[r2SCAN meta-GGA] TaPd3Zn2 in P4/mmm, #123: ε″ (interband, 0.5 eV) = 50, ε″ (interband, 0.75 eV) = 48, ε″ (interband, 1 eV) = 38, ε″ (interband, 1.25 eV) = 29, ε″ (interband, 1.5 eV) = 23, ε″ (interband, 2 eV) = 17
[r2SCAN+rVV10] BaAu2Sb2 in P4/nmm, #129: ε″ (interband, 0.5 eV) = 38, ε″ (interband, 0.75 eV) = 24, ε″ (interband, 1 eV) = 22, ε″ (interband, 1.25 eV) = 14, ε″ (interband, 1.5 eV) = 14, ε″ (interband, 2 eV) = 16
[r2SCAN meta-GGA] NdNiSn in Pnma, #62: ε″ (interband, 3 eV) = 14, ε″ (interband, 5 eV) = 9.5
[r2SCAN meta-GGA] Sc3PtCu2 in P-3m1, #164: ε″ (interband, 0.5 eV) = 101, ε″ (interband, 0.75 eV) = 39, ε″ (interband, 1 eV) = 18, ε″ (interband, 1.25 eV) = 11, ε″ (interband, 1.5 eV) = 8.4, ε″ (interband, 2 eV) = 6.0
[r2SCAN meta-GGA] Sr2GaGe in P21/m: ε″ (interband, 3 eV) = 11, ε″ (interband, 5 eV) = 5.8
[r2SCAN+rVV10] KYCuS3 in P21/m, #11: ε″ (interband, 0.5 eV) = 6.7, ε″ (interband, 0.75 eV) = 4.1, ε″ (interband, 1 eV) = 1.9, ε″ (interband, 1.25 eV) = 1.0, ε″ (interband, 1.5 eV) = 0.98, ε″ (interband, 2 eV) = 1.5
[r2SCAN+U] YbFe2O4 in C2/m: ε″ (interband, 3 eV) = 0.61, ε″ (interband, 5 eV) = 3.0
[r2SCAN meta-GGA] TiNbMn2 in Fm-3m, #225: ε″ (interband, 0.5 eV) = 38, ε″ (interband, 0.75 eV) = 25, ε″ (interband, 1 eV) = 13, ε″ (interband, 1.25 eV) = 18, ε″ (interband, 1.5 eV) = 21, ε″ (interband, 2 eV) = 29
[r2SCAN meta-GGA] Li2Nd2Ge3 in Cmcm, #63: ε″ (interband, 3 eV) = 15, ε″ (interband, 5 eV) = 10
[r2SCAN meta-GGA] Ti5Si in P-62m, #189: ε″ (interband, 0.5 eV) = 36, ε″ (interband, 0.75 eV) = 58, ε″ (interband, 1 eV) = 53, ε″ (interband, 1.25 eV) = 30, ε″ (interband, 1.5 eV) = 33, ε″ (interband, 2 eV) = 24
[r2SCAN meta-GGA] AgZnSb in Aem2, #39: ε″ (interband, 0.5 eV) = 5.7, ε″ (interband, 0.75 eV) = 9.4, ε″ (interband, 1 eV) = 9.1, ε″ (interband, 1.25 eV) = 9.3, ε″ (interband, 1.5 eV) = 12, ε″ (interband, 2 eV) = 29
[r2SCAN meta-GGA] CaIn3Sn in Cmcm: ε″ (interband, 3 eV) = 13, ε″ (interband, 5 eV) = 3.2